DFT results

| Formula | Space group | Case | Theory | Remark | Result |
|---|---|---|---|---|---|
| SeTeW | - | neutral vacancy on the Te sublattice (V$_\text{Te}$) in a sheet, 36-atom simulation cell | HSE06@PBE | - | computed widest DOS gap near the Fermi level E$_{F}$ 1.602 eV; computed energy separation between the highest filled and lowest empty states 1.602 eV |
| trigonal AlBP$_{2}$ | #156 | (11$\bar{2}$0) surface plane, 3.5 Å thick layer | DFT-PBEsol | - | EA 4.5 eV |
| monoclinic CrGeMoSi | #4 | - | DFT-PBE | doubtful | magnetic moment per atom 0.3 Bohr magnetons per atom |
| MnPtSb | - | (110) film, about 11 Å thick, with Re for the outermost Mn | DFT-PBE | - | average DOS within approximately ±0.2 eV of the Fermi level 0.496 states/eV per atom; degree of spin polarisation around E$_{F}$ 43.50 %; highest spin moment of any atom 3.908 Bohr magnetons |
| L12 Pd3Sn | Pm-3m | (111) surface, 13.8 Å film | DFT-r2SCAN | - | mean nearest-neighbour distance 2.802 Å; distance between the top and bottom atomic planes of the slab 11.55 Å; separation of the closest pair of atoms 2.773 Å |
| tetragonal NRuV | #119 | - | DFT-PBE | - | volume 11 Å3/atom |
| chalcopyrite AgGaS2 | I-42d | (110) surface, 12.0 Å film | DFT-r2SCAN | - | EA 4.2 eV |
| monoclinic SSeSn | #12 | - | DFT (LDA) | - | computed minimum direct band gap 0.879 eV |